Computed values

[DFT (PBEsol)] trigonal Sn2CGe (space group P3m1): crystal density = 6.160 g/cm3, average nearest-neighbour interatomic distance = 2.342 Å, a-axis length = 3.905 Å, lattice constant c = 13.15 Å, average first-shell bond length around the Sn site = 2.382 Å
[r2SCAN meta-GGA] hexagonal NaPt3C (space group P6/mmm): crystal density = 14.04 g/cm3, average nearest-neighbour interatomic distance = 2.239 Å, a-axis length = 5.588 Å, lattice constant c = 5.423 Å, mean C-site bond distance (CN = 6) = 2.121 Å
[DFT (PBEsol)] monoclinic KCuH2O2 (space group C2): crystal density = 2.746 g/cm3, average nearest-neighbour interatomic distance = 1.397 Å, a-axis length = 7.238 Å, lattice constant b = 6.027 Å, lattice constant c = 3.971 Å, angle between the a and c axes of the conventional cell = 107.4 °
[DFT (PBE)] tetragonal lead zirconate titanate 50/50 (space group P4mm): crystal density = 7.559 g/cm3, average nearest-neighbour interatomic distance = 2.047 Å, a-axis length = 5.673 Å, lattice constant c = 4.434 Å, shortest interatomic distance involving Pb = 2.534 Å
[DFT (PBEsol)] double perovskite barium magnesium tungstate, under biaxial strain of -0.8% in the (001) plane: crystal density = 7.379 g/cm3, average nearest-neighbour interatomic distance = 2.125 Å, minimum first-shell distance around W = 1.928 Å, maximum distance from W to its first-shell neighbors = 1.937 Å, lattice strain Δd/d0 of the (001) planes = 0.680 %
[rev-vdW-DF2] SbB2N3 (space group Fmm2): crystal density = 4.598 g/cm3, average nearest-neighbour interatomic distance = 1.556 Å, a-axis length = 2.697 Å, lattice constant b = 6.214 Å, lattice constant c = 15.98 Å, mean Sb-site bond distance (CN = 3) = 2.110 Å
[DFT (PBE)] tetragonal zinc(II) oxide (space group P42/mmc): crystal density = 5.413 g/cm3, average nearest-neighbour interatomic distance = 2.034 Å, a-axis length = 3.035 Å, lattice constant c = 5.420 Å, mean Zn-site bond distance (CN = 4) = 2.034 Å; vs experiment: ZnO (zincite, P63mc): density 5.6 g/cm³
[DFT-LDA] monoclinic C2SiN4 (space group Pm): crystal density = 3.501 g/cm3, average nearest-neighbour interatomic distance = 1.493 Å, a-axis length = 6.638 Å, lattice constant b = 2.576 Å, lattice constant c = 6.716 Å, angle between the a and c axes of the conventional cell = 116.7 °
[DFT (PBEsol)] hexagonal LiAgF2 (space group P63/mmc): crystal density = 5.902 g/cm3, average nearest-neighbour interatomic distance = 2.130 Å, a-axis length = 2.939 Å, lattice constant c = 11.49 Å, shortest interatomic distance involving Ag = 2.457 Å
[rVV10] trigonal MgGe2SnO5 (space group P3m1): crystal density = 4.508 g/cm3, average nearest-neighbour interatomic distance = 2.057 Å, a-axis length = 3.253 Å, mean Mg-site bond distance (CN = 3) = 1.882 Å
[DFT (PBEsol)] monoclinic ZrTiS4 (space group P2/c): crystal density = 3.537 g/cm3, average nearest-neighbour interatomic distance = 2.399 Å, a-axis length = 6.281 Å, lattice constant b = 6.951 Å, lattice constant c = 6.223 Å, angle between the a and c axes of the conventional cell = 112.5 °
[DFT (PBEsol)] Hg2MgSTe2 (space group Imm2): crystal density = 6.471 g/cm3, average nearest-neighbour interatomic distance = 2.659 Å, a-axis length = 4.466 Å, lattice constant b = 4.476 Å, lattice constant c = 18.30 Å, mean Mg-site bond distance (CN = 4) = 2.633 Å
[DFT (PBEsol)] Nb2Zr2CN (space group P4mm): crystal density = 7.396 g/cm3, average nearest-neighbour interatomic distance = 2.199 Å, a-axis length = 3.121 Å, lattice constant c = 9.090 Å, average first-shell bond length around the Zr site = 2.265 Å
[DFT-LDA] monoclinic LaLuNb2O8 (space group C2): crystal density = 7.096 g/cm3, average nearest-neighbour interatomic distance = 1.952 Å, a-axis length = 7.004 Å, lattice constant b = 10.94 Å, lattice constant c = 5.050 Å, angle between the a and c axes of the conventional cell = 130.6 °
[DFT (PBE)] tetragonal strontium manganese trioxide (space group I4/mcm): crystal density = 5.640 g/cm3, average nearest-neighbour interatomic distance = 2.059 Å, a-axis length = 5.408 Å, lattice constant c = 7.673 Å, mean Sr-site bond distance (CN = 8) = 2.668 Å
[DFT-LDA] cubic silicon dioxide (space group P213): crystal density = 2.307 g/cm3, average nearest-neighbour interatomic distance = 1.614 Å; vs experiment: SiO2 (amorphous, fused quartz glass): density 2.2 g/cm³ (293 K)
[DFT (PBEsol)] MoAs2 (space group Pa-3): crystal density = 6.894 g/cm3, average nearest-neighbour interatomic distance = 2.532 Å, a-axis length = 6.187 Å, shortest interatomic distance involving Mo = 2.581 Å
[DFT (PBEsol)] B2 PtMn (space group Pm-3m) (remark: not the ground state): crystal density = 14.25 g/cm3, average nearest-neighbour interatomic distance = 2.665 Å, a-axis length = 3.077 Å, mean Pt-site bond distance (CN = 8) = 2.665 Å
[DFT (PBEsol)] rhombohedral CuTlF4 (space group R-3m): crystal density = 7.365 g/cm3, average nearest-neighbour interatomic distance = 2.093 Å, a-axis length = 4.022 Å, lattice constant c = 16.60 Å, mean Tl-site bond distance (CN = 8) = 2.376 Å
[DFT (PBEsol)] MnS (space group P63/mmc) (remark: not the ground state): crystal density = 5.818 g/cm3, average nearest-neighbour interatomic distance = 2.320 Å, a-axis length = 3.172 Å, lattice constant c = 5.698 Å, mean Mn-site bond distance (CN = 6) = 2.320 Å; vs experiment: MnS (Fm-3m): density 4 g/cm³ (green form)
[r2SCAN meta-GGA] monoclinic silver gallium ditelluride (space group C2/m): crystal density = 7.254 g/cm3, average nearest-neighbour interatomic distance = 2.893 Å, a-axis length = 7.120 Å, lattice constant b = 4.105 Å, lattice constant c = 7.179 Å, angle between the a and c axes of the conventional cell = 109.2 °; vs experiment: AgGaTe2 (chalcopyrite, I-42d): density 6.08 g/cm³ (298 K)
[DFT (PBE)] tetragonal elemental tin (space group P43212): crystal density = 6.215 g/cm3, average nearest-neighbour interatomic distance = 2.915 Å, a-axis length = 6.885 Å, lattice constant c = 8.029 Å, shortest interatomic distance involving Sn = 2.915 Å; vs experiment: Sn (white (β), I41/amd): density 7.28 g/cm³ (298 K)
[DFT (PBEsol)] cubic Li4NBr (space group P-43m): crystal density = 1.666 g/cm3, average nearest-neighbour interatomic distance = 1.916 Å, a-axis length = 4.950 Å, average first-shell bond length around the Li site = 1.803 Å
[DFT (PBE)] cubic perovskite yttrium monoaluminate: crystal density = 5.317 g/cm3, average nearest-neighbour interatomic distance = 2.010 Å, a-axis length = 3.713 Å, shortest interatomic distance involving Al = 1.856 Å; vs experiment: YAlO3 (orthorhombic, Pnma): density 5.35 g/cm³ (single crystal, undoped)